* zinc-blende beryllium selenide (space group #216): hybrid DFT (HSE06) calculated band gap 3.5 eV [experiment: band gap 4.0 eV]
* As2HoMgNi2 (space group #164): DFT (r2SCAN) (remark: 4f levels left out) calculated band gap 0.0 eV
* B10Ba2O17 (space group #2): hybrid DFT (HSE06) calculated band gap 7.6 eV
* cubic zirconium pyrovanadate (space group #205): hybrid DFT (HSE06) calculated band gap 4.1 eV [experiment: optical gap 2.05 eV (ceramic, 298 K, UV-vis absorption)]
* MgP2Sr2 (space group #36): hybrid DFT (HSE06) calculated band gap 2.0 eV
* Sc3Ga5O12 (space group Ia-3d): G0W0 with spin-orbit coupling calculated band gap 6.3 eV
* calcium magnesium orthosilicate olivine: hybrid DFT (HSE06) calculated band gap 6.5 eV
* cubic perovskite KO3Pa: hybrid DFT (HSE06) calculated band gap 5.0 eV
* Cl6GdNa3 (space group #148): hybrid DFT (HSE06) calculated band gap 6.5 eV
* Zr6NiBi2 (space group P-62m): DFT (r2SCAN) calculated band gap 0.0 eV
* Tl2Sr(CO3)2 (space group R-3m): hybrid DFT (HSE06) calculated band gap 4.9 eV
* KSb2Se4 (space group #2): hybrid DFT (HSE06) calculated band gap 1.8 eV
* CdCsLuTe3 (space group #63): r2SCAN+rVV10 calculated band gap 1.8 eV
* CaBPO5 (space group P3121): hybrid DFT (HSE06) calculated band gap 7.4 eV
* Os2Sn3 (space group P-4c2): GW (G₀W₀@r2SCAN) calculated band gap 0.5 eV
* AlCdSbTe (space group #160): r2SCAN+rVV10 calculated band gap 1.5 eV